Computed values

Si(110), with one H on each top Si atom, etch step (*Si)(*SiH)2SiF + HF(g) + H2O(g) → (*Si)(*SiH)SiF2 + *SiH2 + H2O(g) (HF breaking the Si-Si chain bond, with H2O as the proton's relay), 1.25 nm² cell / transition-state theory on RPBE//r2SCAN+rVV10 (remark: r2SCAN+rVV10 missed its lab check on barriers; a lower path may exist) / log10 of the rate constant of crossing the barrier in s⁻¹ (from the adsorbed state, 25 °C): -23.4 / log10 of the rate constant of crossing the barrier in s⁻¹ (from the adsorbed state, 250 °C): -8.6
Ta(110) with a terrace F coverage of 0.8 nm⁻², etch step *TaO + *F → TaOF(g) (the Ta is an adatom, and takes F from the terrace), cell area 1.23 nm² / transition-state theory on r2SCAN+rVV10 (remark: not checked against measurements; a higher saddle may lie on the way; the products lie above the transition state) / log10 of the rate constant of crossing the barrier in s⁻¹ (25 °C): 6.6 / log10 of the rate constant of crossing the barrier in s⁻¹ (250 °C): 9.0 / log10 of the rate constant of crossing the barrier in s⁻¹ (600 °C): 10.4
amorphous InGaZnO4 with 6.9 OH per nm², reaction O-H* + O-GaEt2* → (O)2GaEt* + C2H6 (later ligand exchange; following O-H* + GaEt3 → O-GaEt2* + C2H6; the grafted Ga is bonded to two O of the surface), 1.16 nm² cell / transition-state theory on rev-vdW-DF2//r2SCAN+rVV10 (remark: r2SCAN+rVV10 missed its lab check on barriers; a higher saddle may lie on the way; a lower path may exist; one patch of a glass that a learned potential made) / log10 of the rate constant of crossing the barrier in s⁻¹ (100 °C): -8.1 / log10 of the rate constant of crossing the barrier in s⁻¹ (200 °C): -3.9 / log10 of the rate constant of crossing the barrier in s⁻¹ (300 °C): -1.1 / log10 of the rate constant of crossing the barrier in s⁻¹ (400 °C): 0.8
bare Al(111), reaction C5H5* → C5H4* + H* (ligand's decomposition on a metal; following CpH → C5H5* + H), 1.10 nm² cell / transition-state theory on RPBE//r2SCAN+rVV10 (remark: a lower path may exist) / log10 of the rate constant of crossing the barrier in s⁻¹ (100 °C): -12.1 / log10 of the rate constant of crossing the barrier in s⁻¹ (200 °C): -6.6 / log10 of the rate constant of crossing the barrier in s⁻¹ (300 °C): -3.1 / log10 of the rate constant of crossing the barrier in s⁻¹ (400 °C): -0.6
β-Si3N4(0001) with 6.0 NH2 and 6.0 NH per nm², etch step (*N)2(*NH)SnF + HF(g) + H2O(g) → (*N)2SnF2···*NH2 + H2O(g) (HF adding across the Sn-N back bond (to *NH), with H2O as the proton's relay; Sn in place of the reacting Si atom), 1.50 nm² cell / transition-state theory on r2SCAN+rVV10 (remark: this method missed its lab check on barriers; a lower path may exist) / log10 of the rate constant of crossing the barrier in s⁻¹ (from the adsorbed state, 25 °C): -3.3 / log10 of the rate constant of crossing the barrier in s⁻¹ (from the adsorbed state, 250 °C): 3.2 / log10 of the rate constant of crossing the barrier in s⁻¹ (from the adsorbed state, 600 °C): 6.7
α-cristobalite SiO2(101) with 4.9 single silanols per nm², reaction O-Zr(MeCp)2(OMe)* + NH3 → O-Zr(MeCp)2(NH2)* + MeOH (co-reactant's ligand exchange; following O-H* + Zr(MeCp)2Me(OMe) → O-Zr(MeCp)2(OMe)* + CH4; the grafted Zr is bonded to one O of the surface), 1.63 nm² cell / transition-state theory on r2SCAN+rVV10 (remark: this method missed its lab check on barriers; the products lie above the transition state) / log10 of the rate constant of crossing the barrier in s⁻¹ (from the adsorbed state, 300 °C): 7.1 / log10 of the rate constant of crossing the barrier in s⁻¹ (from the adsorbed state, 400 °C): 7.9
hydroxylated wurtzite ZnO(10-10), with 3.0 terminal OH, 3.0 bridging OH and 3.0 H2O per nm², etch step *Zn + *OH + HF(g) → *Zn-F + H2O(g) (HF turning OH into H2O), in-plane cell area of 1.34 nm² / transition-state theory on r2SCAN+rVV10 (remark: not checked against measurements; the products lie above the transition state) / log10 of the rate constant of crossing the barrier in s⁻¹ (from the adsorbed state, 25 °C): 10.4 / log10 of the rate constant of crossing the barrier in s⁻¹ (from the adsorbed state, 250 °C): 11.3 / log10 of the rate constant of crossing the barrier in s⁻¹ (from the adsorbed state, 600 °C): 11.8
otherwise clean InAs(110) surface, reaction Ga(CH3)2* → GaCH3* + CH3* (decomposition of an adsorbed fragment; the group's CH3 moves to a surface In atom that is bonded to its site, and its Ga atom bonds to a surface As atom that is two bonds from its site) at two bonded surface atoms (In-CH3 and As-Ga(CH3)2), surface supercell of 1.57 nm² / transition-state theory on r2SCAN+rVV10 (remark: this method missed its lab check on barriers) / log10 of the rate constant of crossing the barrier in s⁻¹ (400 °C): 5.5 / log10 of the rate constant of crossing the barrier in s⁻¹ (550 °C): 6.8 / log10 of the rate constant of crossing the barrier in s⁻¹ (700 °C): 7.8
otherwise passivated Si(001)-(2×1):H surface, reaction Ga(CH3)2* + H* → GaCH3* + CH4(g) (elimination from an adsorbed fragment; the group's CH3 leaves with the other site's H) at neighbouring atoms of two dimers in one row (Ge-Ga(CH3)2 and Ge-H), simulation cell of area 2.36 nm² / transition-state theory on HSE06-D3(BJ)//r2SCAN+rVV10 with a ωB97M-V cluster correction (remark: not checked against measurements) / log10 of the rate constant of crossing the barrier in s⁻¹ (400 °C): -2.1 / log10 of the rate constant of crossing the barrier in s⁻¹ (600 °C): 1.3 / log10 of the rate constant of crossing the barrier in s⁻¹ (800 °C): 3.4 / log10 of the rate constant of crossing the barrier in s⁻¹ (1000 °C): 4.8
unpassivated Ge(111)-2×2 surface with germanium adatoms, reaction In(CH3)3(g) → In(CH3)2* + CH3* (dissociative adsorption; In(CH3)2 goes to the Ge rest atom and CH3 to the Ge adatom) at an adatom and the nearest rest atom (bare Ge and bare Ge), surface supercell of 1.66 nm² / transition-state theory on rev-vdW-DF2//r2SCAN+rVV10 (remark: r2SCAN+rVV10 missed its lab check on barriers) / log10 of the rate constant of crossing the barrier in s⁻¹ (from the adsorbed state, 300 °C): 10.8 / log10 of the rate constant of crossing the barrier in s⁻¹ (from the adsorbed state, 400 °C): 11.1 / log10 of the rate constant of crossing the barrier in s⁻¹ (from the adsorbed state, 500 °C): 11.3
hydroxylated α-Al$_{2}$O$_{3}$(0001) slab carrying 15.3 bridging OH groups per square nanometre, reaction O-H* + SiHMe(OEt)2 → O-SiHMe(OEt)* + EtOH (first ligand exchange), simulation cell of area 1.37 nm² / transition-state theory on HSE06-D3(BJ)//r2SCAN+rVV10 (remark: r2SCAN+rVV10 missed its lab check on barriers; a higher saddle may lie on the way) / log10 of the rate constant of crossing the barrier in s⁻¹ (from the adsorbed state, 100 °C): -0.7 / log10 of the rate constant of crossing the barrier in s⁻¹ (from the adsorbed state, 200 °C): 2.0 / log10 of the rate constant of crossing the barrier in s⁻¹ (from the adsorbed state, 300 °C): 3.7 / log10 of the rate constant of crossing the barrier in s⁻¹ (from the adsorbed state, 400 °C): 4.9
OH-functionalized amorphous HfO$_{2}$ (6.7 groups/nm²), reaction O-H* + AlMe2Cl → O-AlMeCl* + CH4 (first ligand exchange), simulation cell of area 1.19 nm² / transition-state theory on RPBE//r2SCAN+rVV10 (remark: r2SCAN+rVV10 missed its lab check on barriers; one patch of a glass that a learned potential made; other bonds change too) / log10 of the rate constant of crossing the barrier in s⁻¹ (from the adsorbed state, 100 °C): 3.2 / log10 of the rate constant of crossing the barrier in s⁻¹ (from the adsorbed state, 200 °C): 5.2 / log10 of the rate constant of crossing the barrier in s⁻¹ (from the adsorbed state, 300 °C): 6.5 / log10 of the rate constant of crossing the barrier in s⁻¹ (from the adsorbed state, 400 °C): 7.4
otherwise bare Ge(001)-(2×1), reaction CH3* + H* → CH4(g) (recombinative desorption) at facing atoms of two dimer rows (Ge-CH3 and Sn-H), surface supercell of 2.56 nm² / transition-state theory on RPBE//r2SCAN+rVV10 (remark: r2SCAN+rVV10 missed its lab check on barriers) / log10 of the rate constant of crossing the barrier in s⁻¹ (300 °C): -2.3 / log10 of the rate constant of crossing the barrier in s⁻¹ (400 °C): 0.0 / log10 of the rate constant of crossing the barrier in s⁻¹ (500 °C): 1.7
H-covered GaN(000-1), reaction SiH2(g) + H* → SiH3* (insertion in a surface bond) at a surface N atom, H on three top atoms in four, 1.05 nm² cell / transition-state theory on RPBE//r2SCAN+rVV10 (remark: not checked against measurements) / log10 of the rate constant of crossing the barrier in s⁻¹ (from the adsorbed state, 700 °C): 0.5 / log10 of the rate constant of crossing the barrier in s⁻¹ (from the adsorbed state, 900 °C): 2.8 / log10 of the rate constant of crossing the barrier in s⁻¹ (from the adsorbed state, 1100 °C): 4.5
otherwise bare GaN(10-10) surface with one In in the nearest same-type top site not bonded to the site, reaction CH3* + H* → CH4(g) (recombinative desorption) at two bonded surface atoms (Ga-CH3 and N-H), surface supercell of 1.32 nm² / transition-state theory on RPBE//r2SCAN+rVV10 (remark: r2SCAN+rVV10 missed its lab check on barriers) / log10 of the rate constant of crossing the barrier in s⁻¹ (700 °C): 1.6 / log10 of the rate constant of crossing the barrier in s⁻¹ (900 °C): 3.6 / log10 of the rate constant of crossing the barrier in s⁻¹ (1100 °C): 5.0
otherwise clean InN(10-10) surface, reaction OH* → O* + H* (decomposition of an adsorbed fragment; the group's H moves to a surface N atom that is three or more bonds from its site, and its O atom bonds to a surface In atom that is two bonds from its site) at two bonded surface atoms (In-OH and N-H), surface supercell of 1.61 nm² / transition-state theory on rev-vdW-DF2//r2SCAN+rVV10 (remark: r2SCAN+rVV10 missed its lab check on barriers) / log10 of the rate constant of crossing the barrier in s⁻¹ (400 °C): 6.0 / log10 of the rate constant of crossing the barrier in s⁻¹ (550 °C): 7.1 / log10 of the rate constant of crossing the barrier in s⁻¹ (700 °C): 7.8
bare m-ZrO$_{2}$(-111), reaction TiCl3* → TiCl2* + Cl* (further dissociation; following TiCl4 → TiCl3* + Cl*; the grafted Ti is bonded to two O of the surface), surface supercell of 1.33 nm² / transition-state theory on rev-vdW-DF2//r2SCAN+rVV10 (remark: not checked against measurements) / log10 of the rate constant of crossing the barrier in s⁻¹ (100 °C): 11.4 / log10 of the rate constant of crossing the barrier in s⁻¹ (200 °C): 11.6 / log10 of the rate constant of crossing the barrier in s⁻¹ (300 °C): 11.8 / log10 of the rate constant of crossing the barrier in s⁻¹ (400 °C): 11.8
otherwise clean GaSb(110) surface, reaction AsH2* + H* → AsH* + H2(g) (elimination from an adsorbed fragment; the group's H leaves with the other site's H) at two bonded surface atoms (Ga-AsH2 and Sb-H), surface supercell of 1.58 nm² / transition-state theory on rev-vdW-DF2//r2SCAN+rVV10 (remark: not checked against measurements) / log10 of the rate constant of crossing the barrier in s⁻¹ (400 °C): 3.7 / log10 of the rate constant of crossing the barrier in s⁻¹ (550 °C): 5.2 / log10 of the rate constant of crossing the barrier in s⁻¹ (700 °C): 6.2
InF$_{3}$(01-12) slab, ligand transfer F* + HBr → Br* + HF, which hands Br to a top In atom (originally bonded to 6 F), cell area 1.17 nm² / transition-state theory on r2SCAN+rVV10 (remark: this method missed its lab check on barriers) / log10 of the rate constant of crossing the barrier in s⁻¹ (from the adsorbed state, 150 °C): 11.2 / log10 of the rate constant of crossing the barrier in s⁻¹ (from the adsorbed state, 250 °C): 11.4 / log10 of the rate constant of crossing the barrier in s⁻¹ (from the adsorbed state, 350 °C): 11.6
bare Co(0001), reaction Ti(NMe2)4 → Ti(NMe2)3* + NMe2* (dissociative adsorption), 0.84 nm² cell / transition-state theory on r2SCAN+rVV10 (remark: this method missed its lab check on barriers; crowded by its periodic images) / log10 of the rate constant of crossing the barrier in s⁻¹ (from the adsorbed state, 100 °C): 6.2 / log10 of the rate constant of crossing the barrier in s⁻¹ (from the adsorbed state, 200 °C): 7.7 / log10 of the rate constant of crossing the barrier in s⁻¹ (from the adsorbed state, 300 °C): 8.6 / log10 of the rate constant of crossing the barrier in s⁻¹ (from the adsorbed state, 400 °C): 9.3
otherwise clean InP(110), reaction Ga(CH3)2* → GaCH3* + CH3* (decomposition of an adsorbed fragment; the group's CH3 moves to a surface In atom that is bonded to its site, and its Ga atom bonds to a surface P atom that is two bonds from its site) at two bonded surface atoms (In-CH3 and P-Ga(CH3)2), 1.47 nm² cell / transition-state theory on HSE06-D3(BJ)//r2SCAN+rVV10 (remark: r2SCAN+rVV10 missed its lab check on barriers) / log10 of the rate constant of crossing the barrier in s⁻¹ (400 °C): 6.5 / log10 of the rate constant of crossing the barrier in s⁻¹ (550 °C): 7.6 / log10 of the rate constant of crossing the barrier in s⁻¹ (700 °C): 8.4
clean r-TiO$_{2}$(110), reaction MeOH → OMe* + H* (dissociative adsorption), surface supercell of 1.15 nm² / transition-state theory on rev-vdW-DF2//r2SCAN+rVV10 (remark: r2SCAN+rVV10 missed its lab check on barriers; sensitive to the slab's thickness) / log10 of the rate constant of crossing the barrier in s⁻¹ (from the adsorbed state, 100 °C): 12.0
Nb(110) clean surface, reaction NH3 → NH2* + H* (dissociative adsorption), surface supercell of 1.23 nm² / transition-state theory on RPBE//r2SCAN+rVV10 (remark: r2SCAN+rVV10 missed its lab check on barriers) / log10 of the rate constant of crossing the barrier in s⁻¹ (from the adsorbed state, 100 °C): 3.5 / log10 of the rate constant of crossing the barrier in s⁻¹ (from the adsorbed state, 200 °C): 5.4 / log10 of the rate constant of crossing the barrier in s⁻¹ (from the adsorbed state, 300 °C): 6.6 / log10 of the rate constant of crossing the barrier in s⁻¹ (from the adsorbed state, 400 °C): 7.4
hydroxylated Y$_{2}$O$_{3}$ (bixbyite) (111), 3.1 bridging OH/nm^2, reaction O-H* + AlMe3 → O-AlMe2* + CH4 (first ligand exchange), surface supercell of 1.94 nm² / transition-state theory on ωB97M-V//r2SCAN+rVV10 (remark: r2SCAN+rVV10 missed its lab check on barriers; a lower path may exist) / log10 of the rate constant of crossing the barrier in s⁻¹ (from the adsorbed state, 100 °C): -7.6 / log10 of the rate constant of crossing the barrier in s⁻¹ (from the adsorbed state, 200 °C): -3.3 / log10 of the rate constant of crossing the barrier in s⁻¹ (from the adsorbed state, 300 °C): -0.5 / log10 of the rate constant of crossing the barrier in s⁻¹ (from the adsorbed state, 400 °C): 1.5
otherwise clean AlAs(110) surface, reaction AsH2C(CH3)3(g) + CH3* → AsHC(CH3)3* + CH4(g) (exchange with a surface group; the molecule's H atom bonds to the surface group's C atom, and the rest of the molecule stays on the surface) at a surface Al atom, As-H at a neighbouring site, 1.36 nm² periodic surface cell / transition-state theory on RPBE//r2SCAN+rVV10 (remark: not checked against measurements) / log10 of the rate constant of crossing the barrier in s⁻¹ (from the adsorbed state, 400 °C): 4.4 / log10 of the rate constant of crossing the barrier in s⁻¹ (from the adsorbed state, 550 °C): 5.9 / log10 of the rate constant of crossing the barrier in s⁻¹ (from the adsorbed state, 700 °C): 6.9
otherwise clean AlSb(110) surface, reaction C2H5* + H* → C2H6(g) (recombinative desorption) at two top atoms that face each other across a trough (Al-C2H5 and Sb-H), surface supercell of 1.61 nm² / transition-state theory on RPBE//r2SCAN+rVV10 (remark: r2SCAN+rVV10 missed its lab check on barriers) / log10 of the rate constant of crossing the barrier in s⁻¹ (400 °C): 5.5 / log10 of the rate constant of crossing the barrier in s⁻¹ (550 °C): 6.8 / log10 of the rate constant of crossing the barrier in s⁻¹ (700 °C): 7.7